Compound & Space group & System & measured & Theory & Result \\
\hline
Fr2GeP2 & Ibam, No. 72 & neutral Ge on the P site (Ge_P), simulation box of 30 atoms & - & HSE06 & calculated max. energy gap near E_F 1.046 eV; calculated energy separation between the highest filled and lowest empty states 1.046 eV; total magnetization of the cell 1 μ_B; highest spin moment of any atom 0.299 μ_B \\
TlBr2I & C2/m, No. 12 & Se substituting for Br (Se_Br), 1-in-16 replacement & - & HSE06 & calculated max. energy gap near E_F 0.946 eV; total magnetization of the cell 1 μ_B; highest spin moment of any atom 0.450 μ_B \\
Sc2Se3 & P-31c & neutral Sc vacancy (site 2 of 3), 40-atom cell & undoped Sc2Se3 (Fddd): band gap = 2.13 eV & r2SCAN & calculated max. energy gap near E_F 0.963 eV; calculated energy separation between the highest filled and lowest empty states 0.000 eV \\
TaIrZn2 & F-43m, No. 216 & Al substituting for Zn (Al_Zn) (next to 4 Ir and 4 Zn), 1-in-16 replacement & - & HSEsol & calculated max. energy gap near E_F 0.348 eV; calculated energy separation between the highest filled and lowest empty states 0.000 eV \\